Calculated properties

formula, space group, functional, remark, mean atomic volume [Å³ per atom]
MoCrNi2, P4/mmm, PBE, doubtful, 12
MnPtAgAl, F-43m, MACE-MPA-0 (machine-learned potential), -, 15